Relaxed structures from a DFT study of Hf(CH2)(CH3) adsorbed on Si-terminated HfSi(210) (axes b < c < a)

They can include metastable forms and reference structures, such as a clean host or a free molecule. Learned potentials proposed many of the starting structures, and made any amorphous part.

A slab (C2H5Hf25Si24), relaxed in rev-vdW-DF2 with the first 20 atoms held:
56
Lattice="11.48 0 0 -4.7718 9.3161 0 0 0 22.5" pbc="T T F"
Si 0.788 1.233 6
Si 4.815 4.577 6
Si -1.598 5.891 6
Si 2.429 9.235 6
Hf 9.566 1.217 6.156
Hf 3.223 2.393 6.156
Hf 7.18 5.875 6.156
Hf 0.837 7.051 6.156
Hf 6.514 2.595 6.669
Hf 0.172 3.771 6.669
Hf 4.129 7.253 6.669
Hf -2.214 8.428 6.669
Si 4.923 0.411 6.825
Si 8.95 3.754 6.825
Si 2.537 5.069 6.825
Si 6.564 8.412 6.825
Si 2.329 3.303 8.543
Si 7.395 4.618 8.543
Si -0.057 7.961 8.543
Si 5.009 9.276 8.543
Hf 4.691 4.644 8.72
Hf 0.742 1.109 8.754
Hf -1.652 5.768 8.757
Hf 2.309 9.251 8.754
Hf 4.022 1.324 9.225
Hf 9.194 2.481 9.23
Hf 1.652 6.009 9.245
Si 0.079 3.769 9.338
Hf 6.784 7.136 9.254
Si -2.317 8.412 9.347
Si 6.485 2.492 9.376
Si 4.071 7.19 9.406
Si 4.905 3.324 11.02
Hf 2.229 3.36 11.185
Hf 7.34 4.532 11.206
Hf -0.155 8 11.186
Hf 4.998 9.197 11.195
Si -0.138 2.09 11.315
Si -2.543 6.732 11.34
Si 2.571 8.008 11.389
Hf 1.549 0.071 11.614
Hf -0.794 4.75 11.616
Hf 6.72 1.318 11.849
Hf 4.368 5.842 11.768
Si 9.095 2.555 12.019
Si 1.571 5.88 12.043
Si 3.933 1.193 12.063
Si 6.661 7.217 12.066
Hf 4.796 3.29 13.578
C 6.592 2.257 13.953
C 4.374 5.394 14.248
H 4.159 6.478 14.15
H 7.51 2.483 14.507
H 5.917 1.612 14.615
H 3.509 5.002 14.843
H 5.285 5.354 14.89

A slab (C2H5Hf25Si24), relaxed in rev-vdW-DF2 with the first 20 atoms held:
56
Lattice="11.48 0 0 -4.7718 9.3161 0 0 0 22.5" pbc="T T F"
Si 0.788 1.233 6
Si 4.815 4.577 6
Si -1.598 5.891 6
Si 2.429 9.235 6
Hf 9.566 1.217 6.156
Hf 3.223 2.393 6.156
Hf 7.18 5.875 6.156
Hf 0.837 7.051 6.156
Hf 6.514 2.595 6.669
Hf 0.172 3.771 6.669
Hf 4.129 7.253 6.669
Hf -2.214 8.428 6.669
Si 4.923 0.411 6.825
Si 8.95 3.754 6.825
Si 2.537 5.069 6.825
Si 6.564 8.412 6.825
Si 2.329 3.303 8.543
Si 7.395 4.618 8.543
Si -0.057 7.961 8.543
Si 5.009 9.276 8.543
Hf 0.746 1.099 8.746
Hf 4.689 4.671 8.697
Hf -1.658 5.757 8.766
Hf 2.303 9.262 8.763
Hf 4.018 1.313 9.224
Hf 9.197 2.477 9.247
Hf 1.645 6.007 9.236
Si 6.473 2.498 9.341
Si 0.08 3.761 9.334
Hf 6.782 7.143 9.25
Si 4.057 7.202 9.395
Si -2.315 8.401 9.351
Si 4.858 3.339 10.944
Hf 2.223 3.366 11.189
Hf -0.161 7.998 11.187
Hf 5.004 9.195 11.19
Si -0.092 2.061 11.289
Hf 7.319 4.451 11.322
Si -2.555 6.699 11.349
Si 2.561 8.025 11.385
Hf 1.59 0.048 11.632
Hf -0.785 4.721 11.623
Hf 6.73 1.357 11.714
Hf 4.352 5.854 11.724
Si 9.177 2.494 12.027
Si 1.566 5.885 12.034
Si 3.996 1.198 12.118
Si 6.659 7.216 12.06
C 6.906 3.055 13.422
Hf 4.784 3.423 13.489
H 7.527 3.952 13.687
H 7.377 2.265 14.054
C 4.279 5.47 14.221
H 4.06 6.553 14.168
H 3.419 5.038 14.79
H 5.197 5.395 14.858

A slab (C2H5Hf25Si24), relaxed in rev-vdW-DF2 with the first 20 atoms held:
56
Lattice="11.48 0 0 -4.7718 9.3161 0 0 0 22.5" pbc="T T F"
Si 0.788 1.233 6
Si 4.815 4.577 6
Si -1.598 5.891 6
Si 2.429 9.235 6
Hf 9.566 1.217 6.156
Hf 3.223 2.393 6.156
Hf 7.18 5.875 6.156
Hf 0.837 7.051 6.156
Hf 6.514 2.595 6.669
Hf 0.172 3.771 6.669
Hf 4.129 7.253 6.669
Hf -2.214 8.428 6.669
Si 4.923 0.411 6.825
Si 8.95 3.754 6.825
Si 2.537 5.069 6.825
Si 6.564 8.412 6.825
Si 2.329 3.303 8.543
Si 7.395 4.618 8.543
Si -0.057 7.961 8.543
Si 5.009 9.276 8.543
Hf 2.308 9.295 8.726
Hf 0.742 1.105 8.751
Hf 4.693 4.587 8.757
Hf -1.648 5.767 8.755
Hf 4.036 1.345 9.241
Hf 9.171 2.481 9.239
Hf 1.636 5.982 9.224
Si 0.069 3.752 9.343
Hf 6.802 7.145 9.253
Si -2.306 8.42 9.342
Si 6.461 2.53 9.425
Si 4.091 7.145 9.36
Si 2.527 7.982 11.04
Hf 2.235 3.311 11.178
Hf 7.367 4.543 11.199
Hf -0.148 7.996 11.198
Hf 4.968 9.184 11.197
Si -0.164 2.072 11.319
Si -2.529 6.743 11.331
Si 4.953 3.342 11.407
Hf 1.583 0.093 11.61
Hf -0.834 4.725 11.612
Hf 4.337 5.958 11.764
Hf 6.752 1.183 11.879
Si 3.953 1.212 12.044
Si 9.052 2.57 12.047
Si 1.555 5.803 12.025
Si 6.686 7.219 12.049
Hf 2.5 7.762 13.605
C 7.069 0.514 14.023
H 4.783 5.487 14.058
C 4.122 6.359 14.276
H 6.119 0.215 14.572
H 7.65 1.219 14.633
H 3.328 5.914 14.936
H 4.754 7.021 14.899

A slab (C2H5Hf25Si24), relaxed in rev-vdW-DF2 with the first 20 atoms held:
56
Lattice="11.48 0 0 -4.7718 9.3161 0 0 0 22.5" pbc="T T F"
Si 0.788 1.233 6
Si 4.815 4.577 6
Si -1.598 5.891 6
Si 2.429 9.235 6
Hf 9.566 1.217 6.156
Hf 3.223 2.393 6.156
Hf 7.18 5.875 6.156
Hf 0.837 7.051 6.156
Hf 6.514 2.595 6.669
Hf 0.172 3.771 6.669
Hf 4.129 7.253 6.669
Hf -2.214 8.428 6.669
Si 4.923 0.411 6.825
Si 8.95 3.754 6.825
Si 2.537 5.069 6.825
Si 6.564 8.412 6.825
Si 2.329 3.303 8.543
Si 7.395 4.618 8.543
Si -0.057 7.961 8.543
Si 5.009 9.276 8.543
Hf 4.69 4.654 8.689
Hf 0.745 1.1 8.751
Hf -1.658 5.757 8.773
Hf 2.301 9.258 8.756
Hf 4.021 1.315 9.217
Hf 1.639 6 9.235
Hf 6.791 7.149 9.245
Si 6.47 2.499 9.338
Hf 9.197 2.482 9.264
Si 0.081 3.759 9.344
Si 4.068 7.191 9.383
Si -2.31 8.403 9.352
Si 4.877 3.332 10.969
Hf 2.238 3.359 11.2
Hf -0.167 7.98 11.188
Hf 4.984 9.21 11.2
Si -0.101 2.066 11.305
Hf 7.324 4.469 11.287
Si -2.565 6.702 11.365
Si 2.552 8.015 11.375
Hf 1.585 0.043 11.633
Hf -0.793 4.722 11.634
Hf 4.341 5.855 11.64
Hf 6.726 1.339 11.71
Si 3.991 1.182 12.101
Si 9.144 2.512 12.065
Si 1.594 5.873 12.053
Si 6.625 7.214 12.052
C 6.947 2.956 13.417
H 6.949 4.106 13.509
Hf 4.8 3.31 13.589
H 7.633 2.65 14.223
C 3.974 3.68 15.617
H 2.973 3.212 15.692
H 3.838 4.754 15.84
H 4.595 3.252 16.424

A slab (C2H5Hf25Si24), relaxed in rev-vdW-DF2 with the first 20 atoms held:
56
Lattice="11.48 0 0 -4.7718 9.3161 0 0 0 22.5" pbc="T T F"
Si 0.788 1.233 6
Si 4.815 4.577 6
Si -1.598 5.891 6
Si 2.429 9.235 6
Hf 9.566 1.217 6.156
Hf 3.223 2.393 6.156
Hf 7.18 5.875 6.156
Hf 0.837 7.051 6.156
Hf 6.514 2.595 6.669
Hf 0.172 3.771 6.669
Hf 4.129 7.253 6.669
Hf -2.214 8.428 6.669
Si 4.923 0.411 6.825
Si 8.95 3.754 6.825
Si 2.537 5.069 6.825
Si 6.564 8.412 6.825
Si 2.329 3.303 8.543
Si 7.395 4.618 8.543
Si -0.057 7.961 8.543
Si 5.009 9.276 8.543
Hf -1.623 5.758 8.714
Hf 2.297 9.278 8.749
Hf 0.727 1.121 8.77
Hf 4.686 4.614 8.758
Hf 9.177 2.485 9.234
Hf 1.639 5.995 9.245
Hf 6.779 7.152 9.249
Hf 4.036 1.346 9.258
Si -2.315 8.443 9.321
Si 6.447 2.53 9.351
Si 0.082 3.771 9.42
Si 4.061 7.185 9.358
Si -2.556 6.696 11.04
Hf 2.249 3.341 11.203
Hf 7.371 4.513 11.187
Hf -0.181 7.994 11.204
Hf 4.984 9.19 11.194
Si 2.555 7.981 11.333
Si -0.145 2.095 11.389
Si 4.949 3.332 11.36
Hf 1.606 0.082 11.616
Hf 6.721 1.239 11.616
Hf 4.353 5.911 11.629
Hf -0.844 4.797 11.895
Si 9.024 2.49 12.019
Si 1.636 5.859 12.049
Si 3.986 1.2 12.089
Si 6.689 7.198 12.164
Hf -2.395 7.097 13.658
C -1.389 5.263 14.051
H -1.839 4.349 14.475
H -0.603 5.647 14.739
H 2.053 0.151 15.259
C -2.25 8.477 15.392
H -1.196 8.657 15.673
H -2.74 7.996 16.262
